Simulation summary

crystal	space group	case	functional	remark	result
AsSeCl	P3m1	at 1 GPa	HSE06+D3	-	lowest optical phonon at the zone centre (negative if imaginary) 96.25 cm⁻¹
Zr2VAl3	R-3m	+2.4% uniaxial strain along [0001]	r²SCAN	-	lowest optical phonon at the zone centre (negative if imaginary) 142.6 cm⁻¹
PtN2O2	R-3m	+4.5% biaxial strain in the (0001) plane	r²SCAN+D3(BJ)	-	lowest optical phonon at the zone centre (negative if imaginary) 65.19 cm⁻¹
Zr2AgAl	P4/mmm	+1% uniaxial strain along [110]	r²SCAN	-	lowest optical phonon at the zone centre (negative if imaginary) 109.2 cm⁻¹
Ti2Pd2GeSi	R3m	-1.2% biaxial strain in the (0001) plane	r²SCAN	-	lowest optical phonon at the zone centre (negative if imaginary) 67.98 cm⁻¹; mean electronic relative permittivity 19.39; long-wavelength refractive index (mean over directions) 4.403
FrCs2I3Br6	C2/m	-	r²SCAN	-	lowest optical phonon at the zone centre (negative if imaginary) 25.30 cm⁻¹; mean electronic relative permittivity 3.544; long-wavelength refractive index (mean over directions) 1.883
ordered AlAs0.25Sb0.75	P3m1	-	r²SCAN	-	lowest optical phonon at the zone centre (negative if imaginary) 44.53 cm⁻¹; mean lattice thermal conductivity at 300 K 34.33 W/(m K); lattice thermal conductivity across the c axis at 300 K 37.52 W/(m K); lattice thermal conductivity along the c axis at 300 K 27.94 W/(m K); mean lattice thermal conductivity at 300 K with a single isotope of each element 35.21 W/(m K)
Tl2SiSe3	P-1	-	r²SCAN	-	lowest optical phonon at the zone centre (negative if imaginary) 24.29 cm⁻¹
TaV2Mo5	I4/mmm	on the lattice of TaNb2Mo5	r²SCAN	-	lowest optical phonon at the zone centre (negative if imaginary) 122.9 cm⁻¹
ScSnO2	R-3m	-	SevenNet-0 (machine-learned potential)	-	lowest optical phonon at the zone centre (negative if imaginary) -47.73 cm⁻¹
SrPbSeO6	P312	-	r²SCAN	-	lowest optical phonon at the zone centre (negative if imaginary) 78.47 cm⁻¹; mean electronic relative permittivity 3.818; long-wavelength refractive index (mean over directions) 1.954; birefringence (extraordinary less ordinary index) -0.313
TaNb2N	Cmmm	on the lattice of TaCr2N	SevenNet-l3i5 (machine-learned potential)	doubtful: it relaxed to a cell whose proportions differ from the given one's by over 8%	lowest optical phonon at the zone centre (negative if imaginary) 161.1 cm⁻¹
Cr7Ge	Pm-3	-1% biaxial strain in the (001) plane	PET-OMat-S (machine-learned potential)	-	lowest optical phonon at the zone centre (negative if imaginary) 150.4 cm⁻¹
LuAsO4	P4/nbm	-	MACE-MPA-0 (machine-learned potential)	-	lowest optical phonon at the zone centre (negative if imaginary) 99.08 cm⁻¹
YInO3	P63/mmc	on the lattice of LaInO3	r²SCAN	-	lowest optical phonon at the zone centre (negative if imaginary) -79.94 cm⁻¹
CuGeSbTe	R3m	+2.4% shear strain between [0001] and [11-20]	r²SCAN	-	lowest optical phonon at the zone centre (negative if imaginary) 42.37 cm⁻¹
ordered Mg0.5Hg0.5S	R3m	at 2 GPa	GGA-PBEsol	-	lowest optical phonon at the zone centre (negative if imaginary) 37.39 cm⁻¹; mean lattice thermal conductivity at 300 K 2.631 W/(m K); lattice thermal conductivity across the c axis at 300 K 3.330 W/(m K); lattice thermal conductivity along the c axis at 300 K 1.231 W/(m K); mean lattice thermal conductivity at 300 K with a single isotope of each element 2.658 W/(m K)
YCuMnGe2	I-4m2	-	r²SCAN	-	lowest optical phonon at the zone centre (negative if imaginary) 93.49 cm⁻¹
SnCu	P6/mmm	-	GGA-PBEsol	-	lowest optical phonon at the zone centre (negative if imaginary) 30.67 cm⁻¹
SnF4	I-43m	-	LDA	-	lowest optical phonon at the zone centre (negative if imaginary) -122.9 cm⁻¹
CsK2RbAu2P2	Pm	+2% biaxial strain in the (001) plane, other dimensions held	r²SCAN	-	lowest optical phonon at the zone centre (negative if imaginary) 32.77 cm⁻¹
Ga2GeSe	I-42d	-	PET-MAD-S 1.6 (machine-learned potential)	-	lowest optical phonon at the zone centre (negative if imaginary) 65.83 cm⁻¹; mean lattice thermal conductivity at 300 K 8.777 W/(m K); lattice thermal conductivity across the c axis at 300 K 8.802 W/(m K); lattice thermal conductivity along the c axis at 300 K 8.728 W/(m K); mean lattice thermal conductivity at 300 K with a single isotope of each element 8.965 W/(m K)
Bi2S2Se	R-3m	-	rev-vdW-DF2	-	lowest optical phonon at the zone centre (negative if imaginary) 44.40 cm⁻¹
AgCl3	R-3m	-	PET-MAD-S 1.6 (machine-learned potential)	-	lowest optical phonon at the zone centre (negative if imaginary) -109.0 cm⁻¹
Hf2MoIn	P4/mmm	-	HSE06	-	lowest optical phonon at the zone centre (negative if imaginary) 87.35 cm⁻¹
KNa2P	Pmmn	-	HSE06	-	lowest optical phonon at the zone centre (negative if imaginary) 51.46 cm⁻¹
CoNiCu	P3m1	-	MACE-MPA-0 (machine-learned potential)	-	lowest optical phonon at the zone centre (negative if imaginary) 105.2 cm⁻¹
ZrAuCu4	F-43m	+0.8% biaxial strain in the (111) plane	GGA-PBEsol	-	lowest optical phonon at the zone centre (negative if imaginary) 103.1 cm⁻¹
zinc-blende GaAs	F-43m	+1.2% uniaxial strain along [111]	GFN1-xTB (tight binding)	-	lowest optical phonon at the zone centre (negative if imaginary) 206.2 cm⁻¹
Ru2AlSi	Fm-3m	+0.5% uniaxial strain along [110]	r²SCAN	-	lowest optical phonon at the zone centre (negative if imaginary) 203.7 cm⁻¹
LaIrZn	P-6m2	-	rev-vdW-DF2	-	lowest optical phonon at the zone centre (negative if imaginary) 58.92 cm⁻¹
SrAl2HfO6	R3	-	r²SCAN	-	lowest optical phonon at the zone centre (negative if imaginary) 152.9 cm⁻¹